Simulation summary

| Crystal | Symmetry | System | Theory | Result |
|---|---|---|---|---|
| Cu₄Zn | P-6m2, no. 187 | substitutional iron impurity at the copper site (site 4 of 5), dopant: Fe, 12.5% | DFT-PBE | cell length a 2.597 Å; unit cell dimension c 21.09 Å; ⟨d_NN⟩ (dopant site, 12-fold coordination) 2.589 Å; ΔV_atom/V_atom -0.052 % |
| PbWS₄ | I4₁/a, no. 88 | - | DFT-PBEsol | cell length a 6.159 Å; unit cell dimension c 15.51 Å; ρ_calc 5.863 g/cm^3; avg. NN distance r_NN 2.322 Å; shortest interatomic distance 2.198 Å |
| Sc2S2Se | I-4m2 | - | DFT (LDA) | cell length a 3.775 Å; unit cell dimension c 16.00 Å; ρ_calc 3.393 g/cm^3; avg. NN distance r_NN 2.476 Å; shortest interatomic distance 2.394 Å |
| zinc blende SnC | F-43m, no. 216 | substitutional aluminum impurity at the tin site, site fraction 1/16 | DFT (r2SCAN) | cell length a 5.023 Å; ⟨d_NN⟩ (dopant site, 4-fold coordination) 2.053 Å; ΔV_atom/V_atom -1.648 % |
| Ga₂AlSbAs₂ | Imm2, no. 44 | substitutional indium impurity at the gallium site (next to 4 As), site fraction 1/10 | DFT-PBEsol | cell length a 4.139 Å; b-axis lattice constant 4.139 Å; unit cell dimension c 17.57 Å; ⟨d_NN⟩ (dopant site, 4-fold coordination) 2.632 Å; ΔV_atom/V_atom 1.406 % |
| Ga2AlSb3 | P3m1 | Be substituting for Al, 1 in 4 | DFT-PBE | cell length a 4.355 Å; unit cell dimension c 10.70 Å; ⟨d_NN⟩ (dopant site, 4-fold coordination) 2.489 Å; ΔV_atom/V_atom -2.692 % |
| ordered AlSe₀.₇₅S₀.₂₅ | P3m1, no. 156 | - | r2SCAN+D3(BJ) | cell length a 3.696 Å; unit cell dimension c 16.29 Å |
| GeSi₂O₆ | C2, no. 5 | substitutional aluminum impurity at the silicon site, site fraction 1/8 | DFT-PBE | cell length a 8.861 Å; b-axis lattice constant 5.062 Å; unit cell dimension c 5.595 Å; ⟨d_NN⟩ (dopant site, 4-fold coordination) 1.749 Å; ΔV_atom/V_atom 2.121 % |
| ScGa2AlN4 | P-42m | Sn substituting for Al, 1 in 4 | DFT-PBE | cell length a 4.671 Å; unit cell dimension c 4.613 Å; ⟨d_NN⟩ (dopant site, 4-fold coordination) 2.143 Å; ΔV_atom/V_atom 3.390 % |
| Zr₂N₂S | P6₃/mmc, no. 194 | substitutional antimony impurity at the sulfur site, site fraction 1/8 | DFT (r2SCAN) | cell length a 3.624 Å; unit cell dimension c 13.10 Å; ⟨d_NN⟩ (dopant site, 12-fold coordination) 3.084 Å; ΔV_atom/V_atom 2.154 % |
| Li₂TaNbO₆ | R3, no. 146 | substitutional cobalt impurity at the lithium site (site 1 of 2), site fraction 1/8 | DFT-PBEsol | cell length a 5.119 Å; unit cell dimension c 13.84 Å; ⟨d_NN⟩ (dopant site, 6-fold coordination) 2.114 Å; ΔV_atom/V_atom -0.230 % |
| TiTaGe₂Si₂ | C2, no. 5 | - | DFT (r2SCAN) | cell length a 4.898 Å; b-axis lattice constant 8.492 Å; unit cell dimension c 4.981 Å; ρ_calc 7.905 g/cm^3; avg. NN distance r_NN 2.575 Å; conventional unit cell angle β 119.2 ° |